First-principles data

amorphous InGaZnO4 of low density (5.24 g/cm³), Ga atom (with a share of the trapped electrons; neighbours O at 1.87, 1.91 and 1.96 Å; nearest metal Zn at 2.45 Å; 3.39 Å from the defect) at an O vacancy (charge 0; the missing O was bonded to 2 In and 1 Ga; nearest metals In at 2.4 Å, In at 2.5 Å, Ga at 3.1 Å, Ga at 3.4 Å and In at 3.5 Å) | r2SCAN meta-GGA (remark: a learned potential made the glass) | additional s electron count in the atom's sphere compared with its defect-free value: 0.13